With rev-vdW-DF2, we obtain for the reaction C2H6* → 2 CH3* on Mo/N-terminated β-Mo2N(001) (remark: this method missed its lab check) a forward activation barrier from the adsorbed reactant of 2.34 eV and a transition-state energy referenced to the vapor-phase reactant of 2.01 eV.
With rev-vdW-DF2, we obtain for the reaction Mo(PhMe)2* → Mo(PhMe)* + PhMe* on Mo(110) (remark: this method missed its lab check; the path may rise further; only an estimate, as no saddle converged) a forward activation barrier from the adsorbed reactant of 1.12 eV and a transition-state energy referenced to the vapor-phase reactant of -0.93 eV.